r²SCAN predicts that a 2D form of Pt2SSe3 (biaxial strain ε∥ = +2%) (remark: doubtful) has an E_vac − E_CBM of 4.41 eV.